Simulation summary

When a free-standing 2D crystal of 2H-WTe2 [P6_3/mmc, #194] (number of layers: 2) is calculated with HSEsol, the calculated band gap is 1.45 eV. As measured, WTe2 (1T', 6-layer polytype) has a band gap of 0.06 eV (quantum spin Hall monolayer on bilayer graphene/6H-SiC, ARPES).